Calculated properties

- trigonal MgCd5Se4Te2 in P3m1, trigonal, Se-site Cl (Cl_Se) (site 3 of 4), 1 in 12: r²SCAN+D4 substitutional energy 0.66 eV
- monoclinic H6AlO4I in C2/c, monoclinic, Al-site Sn (Sn_Al), 1 in 4: DD-PBE0 calculated E_gap (HOMO-LUMO) 3.247 eV, cell spin magnetic moment 1 Bohr magnetons, maximum spin magnetic moment on a single atom 0.258 Bohr magnetons
- NbMoS2Se2 in P-6m2, neutral Se vacancy, 24-atom cell: rev-vdW-DF2 mean density of states in a window of roughly ±0.4 eV centred on EF 0.519 states/eV per atom
- monoclinic NaOsOCl4 in C2/m, monoclinic, ultrathin sheet, 1 layer: r²SCAN+D3(BJ) (remark: doubtful) magnetic moment 0.07 μB per atom
- hexagonal CaPt2 in P6_3/mmc, hexagonal, neutral Pt monovacancy (V_Pt) (site 1 of 2), 36-atom cell: PBEsol mean density of states in a window of roughly ±0.4 eV centred on EF 0.546 states/eV per atom
- Y2CoAl4Ge2, (001) film, about 10 Å thick (on the ordered crystal's own axes): LDA+SOC (remark: doubtful) mean density of states in a window of roughly ±0.2 eV centred on EF 0.618 states/eV per atom
- cubic ZrCu2Zn(110) surface in Fm-3m, cubic, 6.5 Å film: HSE12s (remark: doubtful: it includes the strain energy of another functional's geometry) surface energy 1.80 J/m²
- tetragonal ordered Sr2.5Ca0.5Zn2 in P4/mmm, tetragonal: PBEsol (remark: without LO-TO splitting) highest phonon wavenumber at q = 0 (without LO–TO splitting) 132 cm-1
- tetragonal Ti2FeIr2PdZn2 in P-4m2, tetragonal: PBEsol mean density of states in a window of roughly ±0.4 eV centred on EF 0.321 states/eV per atom
- monoclinic RbAgZnSe2 in C2/m, monoclinic, Ag-site Ni (Ni_Ag), 1 in 6: SOGGA11 (remark: doubtful: it includes the strain energy of another functional's geometry) substitutional energy 1.14 eV
- tetragonal YNb2Ru3 in P4/mmm, tetragonal, neutral Nb self-interstitial (Nb_i), 24-atom cell: HSE06 mean density of states in a window of roughly ±0.4 eV centred on EF 0.477 states/eV per atom
- monoclinic Ag2Hg7P8Br6 in C2/m, monoclinic, Ag-site Zn (Zn_Ag), 1 in 4: HSE06 calculated widest band gap in the vicinity of the Fermi level 1.178 eV, calculated E_gap (HOMO-LUMO) 0.000 eV
- triclinic Rh2Ga5 in P-1, triclinic, neutral Ga-on-Rh antisite (Ga_Rh), 28-atom cell, Rh-rich: r²SCAN+SOC (remark: doubtful: it includes the strain energy of another functional's geometry) E_f 3.60 eV
- monoclinic Sb3AsTe3 in C2/m, monoclinic, neutral As monovacancy (V_As), 42-atom cell: r²SCAN+D3(BJ) mean outward relaxation of the nearest neighbours around the defect 0.005 Å, maximum host-atom displacement Δr_max 0.222 Å
- NiTe2V2O10 in P-1, neutral O vacancy (next to 1 Te and 2 V), 30-atom cell, from the pure elements: HSE06 (remark: doubtful: it includes the strain energy of another functional's geometry) E_f 3.13 eV
- trigonal Ti2Co2NiSi4 in P-3m1, trigonal, Co-site Cu (Cu_Co), 25% Cu: LDA (remark: doubtful: the average over energy may be far from the value at the Fermi level itself, and can even change the other way) mean density of states in a window of roughly ±0.4 eV centred on EF 0.446 states/eV per atom
- Ta2Si in I4/mcm, Mg substituting for Ta, 1 in 16: PBEsol substitutional energy 1.48 eV
- monoclinic BiNbO4(010) surface in C2/c, monoclinic, 5.6 Å film: LDA (remark: doubtful: it includes the strain energy of another functional's geometry) surface energy 1.13 J/m²
- RbMnO2 in P-1, neutral O vacancy (site 6 of 6), 24-atom cell: PBEsol (remark: not the ground state; doubtful: a missing or small moment may come from starting with too little spin, or none) cell spin magnetic moment 24 Bohr magnetons, maximum spin magnetic moment on a single atom 3.364 Bohr magnetons
- orthorhombic GaAl2As2Sb in Imm2, orthorhombic: PBEsol calculated widest band gap in the vicinity of the Fermi level 0.975 eV, calculated E_gap (HOMO-LUMO) 0.975 eV
- Ti3Sb in I4/mcm, (101) surface, 9.3 Å film: LDA (remark: doubtful: it includes the strain energy of another functional's geometry) surface energy 1.76 J/m²
- orthorhombic CsCuZrSe3 in Cmcm, orthorhombic, neutral Zr-on-Cu antisite (Zr_Cu), 36-atom cell, from the pure elements: vdW-DF2 (remark: doubtful: it includes the strain energy of another functional's geometry) E_f 0.12 eV
- ZrW4Mo5 in P4/mmm, (110) surface, 4.5 Å film: HSE06 mean density of states in a window of roughly ±0.2 eV centred on EF 0.789 states/eV per atom
- tetragonal Hf4CoBi2(100) surface in I4/mcm, tetragonal, 10.9 Å film: HSE06 workfunction 4.30 eV